{"formula": "Mo6 V1", "sg": "R-3m", "case": "(10-11)-oriented surface, 3.7 Å thin film", "xc": "DFT-LDA", "D(E) averaged from about 0.2 eV below to about 0.2 eV above EF [states/eV per atom]": 1.232}
{"formula": "Au4 Mg1 Ti1", "case": "(010)-cut slab, t_film ≈ 9 Å, surface ∥ parent {001}_tet, Cu replacing the outermost Au", "xc": "DFT (PBEsol)", "D(E) averaged from about 0.2 eV below to about 0.2 eV above EF [states/eV per atom]": 0.764, "spin polarization near the Fermi level [%]": 26.98, "maximum local spin moment [μB]": 0.731}
{"formula": "Al3 Cu1 Pd4", "sg": "P4/mmm", "case": "(110)-oriented surface, 6.4 Å thin film", "xc": "HSE06 hybrid DFT", "D(E) averaged from about 0.2 eV below to about 0.2 eV above EF [states/eV per atom]": 0.277}
{"formula": "Ag5 Zr3", "sg": "P4/mmm", "case": "(110)-oriented surface, 4.7 Å thin film", "xc": "r2SCAN meta-GGA", "D(E) averaged from about 0.2 eV below to about 0.2 eV above EF [states/eV per atom]": 0.701}
{"formula": "Co1 Fe2 Pd3", "sg": "P4/mmm", "xc": "r2SCAN meta-GGA", "D(E) averaged from about 0.2 eV below to about 0.2 eV above EF [states/eV per atom]": 0.835, "spin polarization near the Fermi level [%]": -70.19, "maximum local spin moment [μB]": 3.263}
{"formula": "Al3 Hf3 Ir2 Rh1", "sg": "P-62m", "case": "(10-10)-oriented surface, 18.6 Å thin film", "xc": "DFT (PBEsol)", "D(E) averaged from about 0.2 eV below to about 0.2 eV above EF [states/eV per atom]": 0.620}
{"formula": "RhPtPd2Ga2", "sg": "Pmc21", "case": "(110) surface, 10.8 Å film", "xc": "r2SCAN+SOC", "D(E) averaged from about 0.2 eV below to about 0.2 eV above EF [states/eV per atom]": 0.517}
{"formula": "Cu5 Pt1 Sc6", "sg": "Cmmm", "case": "(010)-oriented surface, 13.6 Å thin film", "xc": "WC", "D(E) averaged from about 0.2 eV below to about 0.2 eV above EF [states/eV per atom]": 0.810}
{"formula": "V3W", "sg": "Fm-3m", "case": "(110) surface, 4.3 Å film", "xc": "LDA+SOC", "D(E) averaged from about 0.2 eV below to about 0.2 eV above EF [states/eV per atom]": 1.497}
{"formula": "HfTiNi2", "sg": "P21/m", "case": "(010) surface, 7.9 Å film", "xc": "HISS", "D(E) averaged from about 0.2 eV below to about 0.2 eV above EF [states/eV per atom]": 0.513}
{"formula": "VCr", "sg": "Cmmm", "case": "(010) surface, 8.3 Å film", "xc": "r2SCAN+rVV10", "D(E) averaged from about 0.2 eV below to about 0.2 eV above EF [states/eV per atom]": 0.899}
{"formula": "CaIrIn4", "sg": "Pmma", "case": "(001) surface, 7.4 Å film", "xc": "HSE06 hybrid DFT", "D(E) averaged from about 0.2 eV below to about 0.2 eV above EF [states/eV per atom]": 0.808}
{"formula": "Al1 As1 B2 P2", "case": "(100)-cut slab, around 9 Å in thickness, indices relative to the ordered structure's axes, outermost As exchanged for N", "xc": "r2SCAN meta-GGA", "D(E) averaged from about 0.2 eV below to about 0.2 eV above EF [states/eV per atom]": 0.112}
{"formula": "Ru1 V4 W1", "sg": "P4/mmm", "case": "(110)-oriented surface, 8.4 Å thin film", "xc": "DFT (PBEsol)", "D(E) averaged from about 0.2 eV below to about 0.2 eV above EF [states/eV per atom]": 1.020}
{"formula": "CaZn2GaSi", "sg": "I-4m2", "case": "(100) surface, 6.0 Å film", "xc": "DFT-LDA", "remark": "doubtful", "D(E) averaged from about 0.2 eV below to about 0.2 eV above EF [states/eV per atom]": 0.415}
{"formula": "Ga2 Ir1 Sc1", "sg": "Cmcm", "xc": "DFT (PBEsol)", "D(E) averaged from about 0.2 eV below to about 0.2 eV above EF [states/eV per atom]": 0.604, "modulus of rigidity (Hill average) [GPa]": 34.99, "Hill-averaged Young's modulus [GPa]": 96.39, "νH": 0.377, "longitudinal sound speed in the polycrystalline material [km s⁻¹]": 4.320, "transverse sound velocity vt of the polycrystalline aggregate [km s⁻¹]": 1.917}
{"formula": "Ga2 Mn2 Sn1", "case": "(0001)-cut slab, ca. 15 Å thick, in the ordered crystal's own setting", "xc": "rev-vdW-DF2", "D(E) averaged from about 0.2 eV below to about 0.2 eV above EF [states/eV per atom]": 0.704, "spin polarization near the Fermi level [%]": -31.69, "maximum local spin moment [μB]": 2.564}
{"formula": "Au6 Cu1 Sn12", "sg": "R-3", "case": "(0001)-oriented surface, 7.6 Å thin film", "xc": "DFT (PBEsol)", "D(E) averaged from about 0.2 eV below to about 0.2 eV above EF [states/eV per atom]": 0.439}
{"formula": "Au4 Ni1 Y5", "sg": "P4/mmm", "case": "(110)-oriented surface, 9.9 Å thin film", "xc": "DFT-LDA", "D(E) averaged from about 0.2 eV below to about 0.2 eV above EF [states/eV per atom]": 0.843}
{"formula": "Co5 Cr1", "case": "(100)-cut slab, around 7 Å thick, {110} surface in the parent cubic setting, substitutional Fe on the outermost Co sites", "xc": "r2SCAN meta-GGA", "remark": "doubtful", "D(E) averaged from about 0.2 eV below to about 0.2 eV above EF [states/eV per atom]": 0.994, "spin polarization near the Fermi level [%]": -59.61, "maximum local spin moment [μB]": 3.064}
{"formula": "MnNi2Ga3", "sg": "P4/mmm", "case": "(110) surface, 7.7 Å film", "xc": "N12", "remark": "doubtful", "D(E) averaged from about 0.2 eV below to about 0.2 eV above EF [states/eV per atom]": 0.534}
{"formula": "Ni6 Sc2 Si1", "sg": "C2/m", "case": "(110)-oriented surface, 8.6 Å thin film", "xc": "r2SCAN+rVV10", "D(E) averaged from about 0.2 eV below to about 0.2 eV above EF [states/eV per atom]": 0.675}
{"formula": "Hf1 Si1 W1", "case": "(100)-cut slab, ca. 10 Å thick, outermost hafnium exchanged for tantalum", "xc": "DFT (PBEsol)", "D(E) averaged from about 0.2 eV below to about 0.2 eV above EF [states/eV per atom]": 0.684}
{"formula": "Hf1 Pt2 Sc1 Sr1", "case": "(100)-cut slab, ca. 9 Å thick, outermost platinum exchanged for nickel", "xc": "DFT (PBEsol)", "D(E) averaged from about 0.2 eV below to about 0.2 eV above EF [states/eV per atom]": 1.075, "spin polarization near the Fermi level [%]": 4.40, "maximum local spin moment [μB]": 0.089}
{"formula": "P1 Pd2 Sn1", "sg": "Pnma", "case": "(100)-oriented surface, 13.8 Å thin film", "xc": "optB86b-vdW", "D(E) averaged from about 0.2 eV below to about 0.2 eV above EF [states/eV per atom]": 0.423}
{"formula": "Ga4 Rh1", "sg": "P-421c", "xc": "SCAN", "D(E) averaged from about 0.2 eV below to about 0.2 eV above EF [states/eV per atom]": 0.258}
{"formula": "Ag1 Mg1 Y2", "sg": "P4/mmm", "case": "(110)-oriented surface, 13.0 Å thin film", "xc": "DFT-LDA", "D(E) averaged from about 0.2 eV below to about 0.2 eV above EF [states/eV per atom]": 1.217}
{"formula": "BaSc2S3", "sg": "P-3m1", "xc": "r2SCAN meta-GGA", "D(E) averaged from about 0.2 eV below to about 0.2 eV above EF [states/eV per atom]": 0.464}
{"formula": "Ba1 Fe1 Mn1 P2", "sg": "I-4m2", "case": "(100)-oriented surface, 5.7 Å thin film", "xc": "r2SCAN meta-GGA", "D(E) averaged from about 0.2 eV below to about 0.2 eV above EF [states/eV per atom]": 0.512, "spin polarization near the Fermi level [%]": 35.44, "maximum local spin moment [μB]": 3.319}
{"formula": "Ag4 Zn1", "sg": "C2/m", "xc": "r2SCAN meta-GGA", "D(E) averaged from about 0.2 eV below to about 0.2 eV above EF [states/eV per atom]": 0.258}
{"formula": "Nb2MnPd", "sg": "P4/mmm", "case": "(110) surface, 8.1 Å film", "xc": "HSE06 hybrid DFT", "D(E) averaged from about 0.2 eV below to about 0.2 eV above EF [states/eV per atom]": 0.501}
{"formula": "Ga2 Ir1 La5", "sg": "Pbam", "case": "(010)-oriented surface, 12.1 Å thin film", "xc": "DFT (PBEsol)", "D(E) averaged from about 0.2 eV below to about 0.2 eV above EF [states/eV per atom]": 1.179}